Compound	Space group	Theory	Vibrational free energy at 50 K [meV/atom]	Vibrational free energy at 100 K [meV/atom]	Vibrational free energy at 200 K [meV/atom]	Vibrational free energy at 298 K [meV/atom]	Vibrational free energy at 600 K [meV/atom]	Vibrational free energy at 1000 K [meV/atom]
CsNiF₃ (caesium nickel fluoride)	R3̄m, No. 166	r2SCAN+U	40	37	21	-5	-126	-344
Sn(NH₂)₂F₂	C2/m, No. 12	r2SCAN+rVV10	181	180	173	161	100	-24
Ca₉In₃O₂	C2/m, No. 12	DFT-r2SCAN	30	25	4	-27	-167	-412
Ba₃V₄O₁₃	C2/c, No. 15	DFT-r2SCAN	67	64	51	29	-73	-262
HgNO₂ (mercury(I) nitrite)	P2₁/c, No. 14	r2SCAN+rVV10	73	67	47	18	-105	-321
RbClO₃ (rubidium chlorate)	R3m, No. 160	DFT-r2SCAN	65	61	43	17	-99	-307
G-lanthanum pyrosilicate	P2₁/c, No. 14	DFT-r2SCAN	79	78	68	51	-33	-197
K₃Cu(CN)₄ (potassium tetracyanidocuprate(I))	R3c, No. 161	DFT-r2SCAN	76	73	56	30	-86	-293
half-Heusler ThRhSb	-	r2SCAN+rVV10	21	15	-11	-49	-208	-479
LuBiCl6	C2	r2SCAN+rVV10	25	18	-7	-44	-201	-467
TlSmSe₂	R3̄m, No. 166	r2SCAN+rVV10	17	8	-23	-66	-243	-537
Na₂BeB₂O₅	C2/c, No. 15	DFT-r2SCAN	103	102	95	82	14	-126
LaPd₂Si₂	I4/mmm, No. 139	DFT-r2SCAN	32	28	8	-22	-157	-395
A15 V₃Au	-	DFT-r2SCAN	33	30	13	-15	-142	-370
Na₂SrMgBi₂	Pmc2₁, No. 26	r2SCAN+rVV10	20	13	-15	-54	-220	-499
Y5ScN6	C2/m	DFT-r2SCAN	56	55	46	28	-63	-242
CsAgF3	I4/mcm	DFT-r2SCAN	32	27	6	-26	-165	-409
MgB2O4	Pbcn	DFT-r2SCAN	114	113	108	97	36	-92
Ba₃Mn₂O₈ (barium hypomanganate)	R3̄m, No. 166	r2SCAN+U	58	55	41	18	-90	-289
full-Heusler Fe₂TiGe	Fm3̄m, No. 225	DFT-r2SCAN	47	46	36	17	-82	-271
Cs₂SeBr₄	I4/mmm, No. 139	r2SCAN+rVV10	13	3	-34	-82	-274	-590
CoRuF₆	R3̄, No. 148	r2SCAN+U	55	53	41	21	-78	-267
ZnV2O6	P-1	DFT-r2SCAN	74	73	65	50	-31	-193
SrHf₄(AsO₄)₆	R3̄, No. 148	DFT-r2SCAN	73	71	60	42	-48	-222